ωB97M-V/C-PCM//B3LYP-D4 run on transformation of H2O2 plus Si(OH)3(SiH2SiH3) into H2O plus Si(OH)3(OSiH2SiH3) under aqueous conditions, non-ionized species at 1 mol·L⁻¹ in pure water, solvent not modeled explicitly (remark: checked against only a few measurements) finished: change in Gibbs energy on reaction at 25 °C = -536.1 kJ/mol
RPBE run on isolated Ni adatom on Rh(111) at an A step (square microfacet) (remark: the same calculation in r2SCAN+rVV10 missed its lab check on barriers) finished: hopping activation energy on the upper side of the step, on the terrace = 0.144 eV, hop barrier for an adatom attached at the step's foot, moving along the step = 0.564 eV, descent saddle-point energy for the hop mechanism, relative to the upper-edge adsorption site = 0.446 eV, EES (hopping), descent saddle relative to terrace saddle = 0.344 eV, energy barrier for an adatom at the upper step edge to descend by exchange with a step-edge atom = 0.560 eV, EES (exchange), descent saddle relative to terrace saddle = 0.459 eV
HSE06 ΔSCF run on Si(111)–SiO2 interface, Si atom (bonded to 4 Si at 2.36 to 2.53 Å; 4.2 Å from the defect's centre; 7.1 Å into the Si from the interface) at interstitial H (charge -1; 8.5 Å into the Si from the interface) in a stack (remark: atoms' shifts narrowly missed their lab check; one small model of the interface; the frozen core made Si's shifts 12% too large in test molecules) finished: defect-induced shift in the Si 2p binding energy of the same atom = -0.80 eV
LAK on r2SCAN geometries run on amorphous In-Ga oxide (In:Ga = 1:5), Ga atom (bonded to 4 O; 3.71 Å from the defect) (the lower in coupling of 2 such) at interstitial H (charge +1; as a hydroxyl; nearest metals Ga at 2.5 Å, Ga at 2.6 Å, In at 2.8 Å, Ga at 2.8 Å and In at 2.9 Å) (remark: such values missed their lab check; a learned potential made the glass) finished: ⁷¹Ga NMR quadrupolar coupling parameter C_Q = -9.5 MHz
harmonic transition-state theory on r2SCAN+rVV10//rev-vdW-DF2 run on elementary step Ir(hfac)(CO)2* → Ir(CF3C(O)CC(CF3)O)(CO)2* + H* on NH-precovered Ir(211) (7.7 NH/nm²), 1.82 nm² cell, hfac: hexafluoroacetylacetonate (remark: the same calculation in rev-vdW-DF2 missed its lab check on clean surfaces' barriers; an adsorbed state may be short-lived; it may split as it lands; the barrier may be far too high, as the path may not begin at the reactant's lowest pose; may be too fast, as any rise to the separated fragments isn't counted) finished: base-10 logarithm of the forward reaction rate constant in s⁻¹ at 200 °C = 0.1, base-10 logarithm of the forward reaction rate constant in s⁻¹ at 300 °C = 2.2, base-10 logarithm of the forward reaction rate constant in s⁻¹ at 400 °C = 3.7
optB88-vdW//rev-vdW-DF2 run on atomic I on IrSi(011), Si termination, axis convention b < a < c, precovered by 8.9 Cl per nm², in-plane cell area 1.57 nm² (remark: the same calculation in rev-vdW-DF2 missed its lab check on clean surfaces) finished: Ead (negative = bound) = -1.96 eV, change in adsorbate binding energy from the clean surface (positive = weakened, negative = strengthened) = 0.60 eV
LAK on r2SCAN geometries run on non-crystalline Ga-Zn oxide of metal composition Ga:Zn = 2:1, O atom (neighbours Ga at 1.84 Å (which has 4 O), Ga at 1.94 Å (4 O), Zn at 2.08 Å (4 O); 2.67 Å from the defect) at an O vacancy holding two H (charge +1; as H2; the missing O was bonded to 2 Ga and 2 Zn; nearest metals Ga at 2.2 Å, Ga at 2.3 Å, Zn at 2.3 Å, Zn at 2.4 Å and Zn at 3.4 Å) (remark: a learned potential made the glass; this form is never the stable one in HSE06) finished: Ns↑ − Ns↓ in the atom's PAW sphere = 0.007 electrons, l = 1 projected spin population in the atom's PAW augmentation sphere = 0.043 electrons
binary-encounter-Bethe (BEB) theory on G0W0 levels//ωB97X-D3(BJ) run on gaseous GaMe2(StBu), name: (tert-butanethiolato)dimethylgallium (remark: this method missed its lab check) finished: maximum total ionisation cross section by electron impact = 25.7 Å²